Simulation summary

Q: What does DFT (r2SCAN) give for a Zn atom (neighbours O at 1.92, 1.97 and 2.27 Å; H at 1.59 Å; nearest metal Zn at 2.56 Å; 1.59 Å from the defect) at interstitial H (charge -1; as H on metal; nearest metals Zn at 1.6 Å, Zn at 1.7 Å, In at 3.0 Å, Zn at 3.0 Å and In at 3.1 Å) in a-In-Zn-O (cation ratio In:Zn = 1:3) (remark: such values missed their lab check; a learned potential made the glass; the structure isn't a minimum in HSE06; usually not the lowest form at this charge)?
A: The ⁶⁷Zn quadrupolar coupling constant C_Q is 44.1 MHz and the EFG asymmetry parameter η is 0.71.

Task: estimate the LAK on r2SCAN geometries result for a Zn atom (bonded to 4 O; 3.98 Å from the defect) at an O vacancy (charge 0; the missing O was bonded to 3 Ga; nearest metals Ga at 1.3 Å, Ga at 1.8 Å, Ga at 2.9 Å, Zn at 3.4 Å and Ga at 3.5 Å) in a-Ga-Zn-O (cation ratio Ga:Zn = 2:1) (remark: such values missed their lab check; a learned potential made the glass; includes a lasting rearrangement of the glass; the sign means little, as η is near 1).
Answer: ⁶⁷Zn quadrupolar coupling constant C_Q 24.2 MHz